{"formula": "Ga₂SnBi₂", "sg": "I4/mmm", "xc": "r²SCAN+rVV10", "CIELAB lightness L*": 93, "CIELAB a*": 0.00, "yellowness (b*)": 4, "C*": 4}
{"formula": "Mg₂Ag₇Zn₂", "sg": "Imm2", "xc": "r²SCAN", "CIELAB lightness L*": 92, "CIELAB a*": 3, "yellowness (b*)": 7, "C*": 7}
{"formula": "Ti₃ZnC", "sg": "C2/m", "xc": "r²SCAN", "CIELAB lightness L*": 75, "CIELAB a*": 0.00, "yellowness (b*)": 4, "C*": 4}
{"formula": "Ag₃ZrTe₄", "sg": "P4̄3m", "xc": "r²SCAN+rVV10", "CIELAB lightness L*": 58, "CIELAB a*": -4, "yellowness (b*)": -12, "C*": 13}
{"formula": "MoCrIr₂", "sg": "P4/mmm", "xc": "r²SCAN", "CIELAB lightness L*": 83, "CIELAB a*": 0.00, "yellowness (b*)": 2, "C*": 2}
{"formula": "Pd5Si3", "sg": "C2/c", "xc": "r²SCAN", "CIELAB lightness L*": 78, "CIELAB a*": 1, "yellowness (b*)": 6, "C*": 6}
{"formula": "Rh₂TiIn", "sg": "P4/mmm", "xc": "r²SCAN", "CIELAB lightness L*": 76, "CIELAB a*": -1, "yellowness (b*)": -1, "C*": 2}
{"formula": "Cu3Bi", "sg": "P-3m1", "xc": "r²SCAN+rVV10", "CIELAB lightness L*": 85, "CIELAB a*": 3, "yellowness (b*)": 11, "C*": 11}
{"formula": "Sc3Pt2Ga3", "sg": "P-62m", "xc": "r²SCAN", "CIELAB lightness L*": 81, "CIELAB a*": 2, "yellowness (b*)": 7, "C*": 8}
{"formula": "ScTi₂Pd₈", "sg": "C2/m", "xc": "r²SCAN", "CIELAB lightness L*": 79, "CIELAB a*": 1, "yellowness (b*)": 0.00, "C*": 1}
{"formula": "ScTi₂Ta", "sg": "P4/mmm", "xc": "r²SCAN", "CIELAB lightness L*": 76, "CIELAB a*": 0.00, "yellowness (b*)": 2, "C*": 3}
{"formula": "Zn₃Al₄", "sg": "C2/m", "xc": "r²SCAN", "CIELAB lightness L*": 95, "CIELAB a*": 0.00, "yellowness (b*)": 0.00, "C*": 0.00}
{"formula": "La4PdGa", "sg": "C2/c", "xc": "r²SCAN", "CIELAB lightness L*": 84, "CIELAB a*": -2, "yellowness (b*)": 5, "C*": 5}
{"formula": "YNiIr₂B", "sg": "P4/mmm", "xc": "r²SCAN", "CIELAB lightness L*": 78, "CIELAB a*": -2, "yellowness (b*)": 3, "C*": 3}
{"formula": "La₂Ir₄AuGe₃", "sg": "P4̄m2", "xc": "r²SCAN", "CIELAB lightness L*": 75, "CIELAB a*": 3, "yellowness (b*)": -1, "C*": 3}
{"formula": "ScZn₃", "sg": "P6₃/mmc", "xc": "r²SCAN", "CIELAB lightness L*": 82, "CIELAB a*": 0.00, "yellowness (b*)": 6, "C*": 6}